[DFT-r2SCAN] interstitial H near the SiO2/Si(001) interface, 0.5 Å into the Si from interface 1, bonded to 2 Si at charge +1, bonded to 1 Si at charge -1 (remark: one site in one model; shallow levels aren't counted; its depth differs with its charge): thermodynamically stable charge state with the Fermi level at the Si valence band maximum = 1 e, equilibrium defect charge for the Fermi level at E_C of Si = -1 e
[TASK] an O vacancy with added F near the interface of HfO2/SiO2 on Si(001), 0.1 Å into the amorphous SiO2 from interface 1, the upper (001) face of Si against SiO2 (remark: one site in one model; shallow levels aren't counted): thermodynamically stable charge state with the Fermi level at the Si valence band maximum = 1 e, equilibrium defect charge for the Fermi level at E_C of Si = -1 e
[HISS] O vacancy near the interface of a ZrO2 and SiO2 bilayer on Si(001), ZrO2 outermost, 0.4 Å into the amorphous SiO2 from interface 3, the second interface of SiO2 with ZrO2, at a site bonded to 1 Si + 2 Zr (remark: one site in one model; shallow levels aren't counted): thermodynamically stable charge state with the Fermi level at the Si valence band maximum = 2 e, equilibrium defect charge for the Fermi level at E_C of Si = 0.00 e
[DFT-r2SCAN] In_Si near the HfO2/Si(001) interface, 3.0 Å into the Si from interface 1, the upper (001) face of Si against HfO2 (remark: one site in one model; shallow levels aren't counted): thermodynamically stable charge state with the Fermi level at the Si valence band maximum = 0.00 e, equilibrium defect charge for the Fermi level at E_C of Si = -1 e